Simulation summary

Compound	Symmetry	Case	Method	Remark	top zone-centre optical mode [cm-1]
ordered Sc0.5Al0.5N	P4/nmm	at 3 GPa	SOGGA	without LO-TO splitting	779